Simulation summary

With LAK with a full core hole on r²SCAN geometries, we obtain for an O atom (neighbours Zn at 1.96 Å (which has 4 O), Zn at 1.99 Å (4 O), Zn at 2.06 Å (5 O), In at 2.12 Å (5 O)) in amorphous indium zinc oxide with an atomic In:Zn ratio of 1:3 (quenched, defect-free, sample ID 2, 1 eV broadening applied, energy calibrant: measured ZnO peak) (remark: such values missed their lab check; a learned potential made the glass) an E_onset (O K-edge, σ = 0.25 Mb) of 531.59 eV, an absorption-weighted mean photon energy ⟨E⟩ at the O K edge from 528 to 548 eV of 538.55 eV, an O K-edge NEXAFS peak position (1st of 2) of 535.2 eV and a hν at the 2nd of 2 O K-edge absorption maxima of 540.3 eV.